Simulation summary

Formula	Space group	Case	expt.	Theory	Remark	Result
calcium palladium silicide (CaPdSi₃)	#65	at the lattice parameters of CaNiSi₃	-	r2SCAN meta-GGA	-	D(E) averaged from about 0.2 eV below to about 0.2 eV above EF 0.308 states/eV per atom
H2 O3 Zn2	#164	-	-	BEEF-vdW	-	formation energy from the elements -1.16 eV per atom
zeta′-Au₅Sn	-	-	formation enthalpy = -34.8 kJ/mol, or -0.0601 eV/atom (ζ′, hcp)	HSE06 hybrid DFT	doubtful: it includes the strain energy of another functional's geometry	formation energy from the elements -0.04 eV per atom
Hf₃Co₄Al intermetallic	#166	-	-	DFT (PBEsol)	-	D(E) averaged from about 0.2 eV below to about 0.2 eV above EF 0.588 states/eV per atom; spin polarisation in the vicinity of the Fermi level 8.52 %; shear modulus (VRH average) 78.29 GPa; VRH-averaged elastic modulus E 204.0 GPa; c11 280.8 GPa; c12 118.2 GPa
BeCu2SiS4	Ama2	-	-	HISS	-	calculated band gap Eg 2.83 eV
ZrTaNi2Ge4	P4mm	-	-	BEEF-vdW	-	formation energy from the elements -0.38 eV per atom
iron gallium nitride (Fe₃GaN)	#63	-	-	PET-OMat-S (machine-learned potential)	-	mean atomic volume 10.7 Å3/atom
vanadium copper oxide (VCuO₂)	#194	-	-	DFT (PBEsol)	-	D(E) averaged from about 0.2 eV below to about 0.2 eV above EF 0.520 states/eV per atom; spin polarisation in the vicinity of the Fermi level 9.35 %; largest atomic spin magnetic moment 0.218 Bohr magnetons
Ge1 Si2 Ti5	#140	-	-	SevenNet-0 (machine-learned potential)	-	shear modulus (VRH average) 54.84 GPa; VRH-averaged elastic modulus E 145.3 GPa; c11 230.2 GPa; c12 92.84 GPa; c13 109.2 GPa; c33 168.3 GPa
ordered Sn₀.₅Ge₀.₅Se₂	#112	-	-	HSE06 hybrid DFT	-	calculated band gap Eg 1.23 eV
rubidium lead telluride (RbPbTe₂)	#140	-	-	PET-OMat-S (machine-learned potential)	-	formation energy from the elements -0.55 eV per atom
In2 Pb2 Po2 S3	#164	(0001)-plane biaxial strain: +2.4%, cell clamped out of plane	-	HSE06 hybrid DFT	-	calculated lowest direct band-gap energy E_dir 0.484 eV